Computed values

Task: estimate the ωB97X-D3(BJ) result for the homogeneous gas reaction RhH(PF₃)₄ + OH → Rh(PF₃)₄ + H₂O (abstraction route).
Answer: distance between the Rh and H atoms of the reacting bond in the first reactant 1.59 angstrom, MBO of the reacting Rh–H bond in reactant 1 0.77 and Hirshfeld partial charge on the Rh atom of the first reactant -0.02 e